First-principles data

- TiAl3-type InPd3, Pt substitutional on In, 1-in-8 replacement: DFT (PBEsol) density of states N(E) averaged over approximately EF ± 0.4 eV 0.782 states/eV per atom
- Sn3RhLa (I4mm, No. 107): GAM density of states N(E) averaged over approximately EF ± 0.4 eV 0.604 states/eV per atom
- GdCa2O3 (C2/m, No. 12): HSE06 hybrid DFT density of states N(E) averaged over approximately EF ± 0.4 eV 0.145 states/eV per atom, maximum local spin moment 7.068 Bohr magnetons
- Ga4PSb3 (R3m, No. 160), Si substitutional on Sb (site 2 of 3), 1-in-12 replacement: r2SCAN+SOC density of states N(E) averaged over approximately EF ± 0.4 eV 0.124 states/eV per atom
- Ir7Zn (Fm-3m), neutral Zn-on-Ir antisite (next to 12 Ir), 32-atom cell: DFT (PBEsol) density of states N(E) averaged over approximately EF ± 0.4 eV 0.787 states/eV per atom
- Mo5Nb3CN7 (Pm, No. 6): DFT (PBEsol) density of states N(E) averaged over approximately EF ± 0.4 eV 0.303 states/eV per atom
- Ga2PdY3Mg3 (P31m, No. 157), Ca substitutional on Y, 1-in-9 replacement: DFT (PBEsol) density of states N(E) averaged over approximately EF ± 0.4 eV 0.754 states/eV per atom
- ZnNiAs (P4/nmm, No. 129), neutral interstitial Ni, 24-atom supercell: r2SCAN+rVV10 density of states N(E) averaged over approximately EF ± 0.4 eV 0.437 states/eV per atom
- Y2PtAl6Ge4 (R-3m), Zn substituting for Ge (7-fold site), 1 in 16: r2SCAN meta-GGA (remark: doubtful) density of states N(E) averaged over approximately EF ± 0.4 eV 0.208 states/eV per atom
- NiInSb (F-43m, No. 216), neutral Sb vacancy defect, 24-atom supercell: SG4 density of states N(E) averaged over approximately EF ± 0.4 eV 0.410 states/eV per atom
- SnIn2Ni9 (P4/mmm, No. 123), Zn substitutional on Ni (site 1 of 4), 1-in-36 replacement: DFT (PBEsol) density of states N(E) averaged over approximately EF ± 0.4 eV 1.061 states/eV per atom, degree of spin polarisation around EF -14.39 %, total spin magnetic moment of the cell 3.814 Bohr magnetons, maximum local spin moment 0.197 Bohr magnetons
- CrNbCN (P4/mmm), H substituting for N, 1 in 8: BEEF-vdW density of states N(E) averaged over approximately EF ± 0.4 eV 0.384 states/eV per atom, total spin magnetic moment of the cell 0.002 Bohr magnetons, maximum local spin moment 2.555 Bohr magnetons
- VTaSi (P-62m, No. 189): mBEEF density of states N(E) averaged over approximately EF ± 0.4 eV 0.381 states/eV per atom, degree of spin polarisation around EF -21.87 %, maximum local spin moment 1.399 Bohr magnetons
- GaZn3Y2La2 (R3m, No. 160): HSE06 hybrid DFT density of states N(E) averaged over approximately EF ± 0.4 eV 0.719 states/eV per atom, Hill shear modulus 34.49 GPa, E_Hill 85.58 GPa, highest phonon frequency at q = 0 for the cell used in the calculation 142.3 cm⁻¹, Poisson's ratio (Voigt–Reuss–Hill average) 0.241, vL (polycrystal) 4.121 km/s
- Nb5Ta2HfN8 (P1, No. 1): WC density of states N(E) averaged over approximately EF ± 0.4 eV 0.258 states/eV per atom
- CuPtFe (Imm2, No. 44), neutral Cu vacancy defect, 27-atom supercell: DFT (PBEsol) density of states N(E) averaged over approximately EF ± 0.4 eV 0.641 states/eV per atom, degree of spin polarisation around EF -44.59 %, total spin magnetic moment of the cell 29.33 Bohr magnetons, maximum local spin moment 2.972 Bohr magnetons
- CuUSb2 (P4/nmm, No. 129), Co substitutional on Cu, 1-in-8 replacement: rVV10 (remark: doubtful) density of states N(E) averaged over approximately EF ± 0.4 eV 1.271 states/eV per atom, degree of spin polarisation around EF 72.82 %, total spin magnetic moment of the cell 17.36 Bohr magnetons, maximum local spin moment 2.089 Bohr magnetons
- GaNi4Sc (F-43m, No. 216): HISS density of states N(E) averaged over approximately EF ± 0.4 eV 0.471 states/eV per atom
- GaIn4Te3Se2 (C2/m, No. 12), neutral Ga on the Se site, 30-atom supercell: MS-PBEl density of states N(E) averaged over approximately EF ± 0.4 eV 0.351 states/eV per atom
- Cu2NiCo (P-6m2, No. 187), Fe substitutional on Ni, 1-in-9 replacement: SOGGA density of states N(E) averaged over approximately EF ± 0.4 eV 0.983 states/eV per atom, degree of spin polarisation around EF -50.48 %, maximum local spin moment 2.725 Bohr magnetons
- Ti10PtSb5 (I422): rev-vdW-DF2 density of states N(E) averaged over approximately EF ± 0.4 eV 0.964 states/eV per atom
- 4H(a)-tantalum diselenide, La substitutional on Ta (site 2 of 3), 1-in-16 replacement: HSE06+D3(BJ) (remark: doubtful: the cells may differ in a second way, such as a distortion that only some of them made, so their differences needn't come from the stated change) density of states N(E) averaged over approximately EF ± 0.4 eV 0.372 states/eV per atom
- Cr3C2 (chrome carbide) (Cmcm, No. 63), In substitutional on Cr (site 1 of 2), 1-in-18 replacement: OFR2 density of states N(E) averaged over approximately EF ± 0.4 eV 0.757 states/eV per atom
- Ir2CoGa4 (R-3m), Ru substituting for Ir, 1 in 8: r2SCAN meta-GGA density of states N(E) averaged over approximately EF ± 0.4 eV 0.542 states/eV per atom